Crystal & Space group & System & Method & Remark & Result & expt. \\
\hline
CaNiIn$_4$ & No. 63 & - & GGA-PBEsol & - & enthalpy of formation -0.34 eV/atom & - \\
Bi$_3$AsTe$_6$ & No. 160 & - & r²SCAN & - & bulk modulus B 21 GPa & - \\
GeF2 & P212121 & - & HSE06 with spin-orbit coupling & - & E$_g$,dir − E$_g$ (HSE06+SOC) 0.37 eV; HSE06 band gap reduction due to spin-orbit coupling 0.03 eV & - \\
La$_2$TeS$_2$ & No. 164 & - & Boltzmann equation in r2SCAN & - & fractional contribution of intermode tunnelling to κ$_{ph}$ at T = 300 K from the phonon Boltzmann equation in r2SCAN 1.52 %; maximum-to-minimum directional phonon thermal conductivity ratio at 300 K from the r²SCAN functional 1.1; lowest directional κ$_L$ at 300 K (r2SCAN) 4.07 W/m·K; mean fractional phonon linewidth ⟨Γ/ω⟩ at T = 300 K from r²SCAN 1.4 %; mean κ$_{lat}$ at T = 300 K obtained by solving the phonon Boltzmann equation with r2SCAN force constants 4.20 W/m·K & - \\
sodium metathioantimonite(110) surface & No. 12 & - & r2SCAN+rVV10 & perhaps lowered by a distortion & surface formation energy 0.32 J/m^2 & - \\
ZrSiO4 & I41/amd & - & Boltzmann equation in r2SCAN & - & fractional contribution of intermode tunnelling to κ$_{ph}$ at T = 300 K from the phonon Boltzmann equation in r2SCAN 1.66 %; κ$_L$,max/κ$_L$,min at 300 K (r2SCAN, BTE) 1.20; r2SCAN BTE phonon thermal conductivity κ$_{ph}$ in the direction of poorest heat conduction at 300 K 20.20 W/m·K; mean fractional phonon linewidth ⟨Γ/ω⟩ at T = 300 K from r²SCAN 0.9 %; mean κ$_{lat}$ at T = 300 K obtained by solving the phonon Boltzmann equation with r2SCAN force constants 21.52 W/m·K & thermal conductivity 6.1 W/(m K) (zircon, ceramic) \\
CuPt-ordered In$_{0.5}$Ga$_{0.5}$P & No. 160 & - & HSE06+D3, of the electrons alone, at long wavelengths & - & double refraction 0.014; refractive index 2.988 & - \\
D019 Ti3Ga & P63/mmc & (0001) surface & GGA-PBEsol & - & surface formation energy 2.14 J/m^2 & - \\
NaAgGa2O4 & P21 & - & r²SCAN & - & enthalpy of formation -1.70 eV/atom & - \\
orthorhombic AIS(110) surface & - & - & r2SCAN+rVV10 & may be polar & surface formation energy 0.58 J/m^2 & - \\
In$_6$TeO$_{12}$ & No. 148 & - & perturbation theory (r2SCAN) & - & ion-clamped dielectric constant passed to AMSET 4.3 & - \\
nordenskiöldine (CaSn(BO$_3$)$_2$) & - & - & HSE & - & lattice contribution to the thermal conductivity at 300 K, maximum over all directions (Boltzmann transport, HSE06) 12.66 W/m·K & - \\